According to r²SCAN, MgMnSb (Pnma) has a magnitude of the spin contribution to the manganese magnetic moment in the presence of SOC of 3.82 μB.
At the r²SCAN level, VIr₆Al₅ intermetallic (Immm) shows a magnitude of the spin contribution to the vanadium magnetic moment in the presence of SOC of 1.77 μB.